DFT results

KCaRu4As4 (potassium calcium ruthenium arsenide) in P4/mmm was studied in r²SCAN, where its E_f equals -0.62 eV atom⁻¹.
RbMnF4 in C2/c was studied in r²SCAN, where its E_f equals -3.00 eV atom⁻¹.
ThMn2Be2 in I4/mmm was studied in r²SCAN, where its E_f equals -0.01 eV atom⁻¹.
EuIrGa2 in Cmcm was studied in GGA-PBE, where its E_f equals -0.62 eV atom⁻¹.
FeVTe (iron vanadium telluride) in F-43m was studied in GGA-PBEsol, where its E_f equals -0.12 eV atom⁻¹.
Within r²SCAN, BaCu2Pd4O8 (barium copper palladium oxide) in Cmmm is found to have an E_f of -0.94 eV atom⁻¹.
K2LaRu2O7 in I4/mmm was studied in r²SCAN, where its E_f equals -1.94 eV atom⁻¹.
NaMnH3 (sodium manganese hydride) in P4/mmm was studied in r2SCANh, where its E_f equals -0.16 eV atom⁻¹.